Calculated properties

DFT (r2SCAN) predicts that Lu2TiO5 (Cmcm, no. 63) has a m_e*[100] of 3.2 m0, a conduction-band effective mass along c of 6.9 m0 and an electron effective mass along b of 10 m0.

r2SCAN+U+rVV10 predicts that Tl2V3Br8 (C2/m, no. 12) has an electron effective mass along b of 2.1 m0, an electron effective mass along an axis tilted 25 degrees from [10−1] of 3.1 m0 and an electron effective mass along an axis tilted 20 degrees from [101] of 4.7 m0.

r2SCAN+U predicts that ordered Sr0.75Ca0.25VO3 (P2/m, no. 10) has an electron effective mass along an axis tilted 31 degrees from [101] of 0.47 m0 and an electron effective mass along an axis tilted 6 degrees from [10−1] of 0.50 m0.

r2SCAN+rVV10 predicts that K2Ce2US6 (C2/m, no. 12) has an electron effective mass along b of 27 m0 and a m_e* at 7° from a of 33 m0.

DFT (r2SCAN) predicts that Nd3NiAlS7 (P63) has an electron mass m* in the basal (ab) plane of 6.5 m0 and a conduction-band effective mass along c of 3.8 m0.

DFT (r2SCAN) predicts that Sr2InRhO6 (P21/c, no. 14) has an effective electron mass at 12° to the c direction of 3.6 m0, an electron effective mass along b of 4.1 m0 and an effective mass of conduction electrons along a direction inclined 12° to the reciprocal lattice vector a* of 6.6 m0.

r2SCAN+rVV10 gives Ge4Sb2Te7 (R-3m, no. 166) an electron mass m* in the basal (ab) plane of 0.16 m0 and a conduction-band effective mass along c of 0.69 m0.

DFT (r2SCAN) gives scheelite-type RbRuO4 an electron mass m* in the basal (ab) plane of 4.5 m0.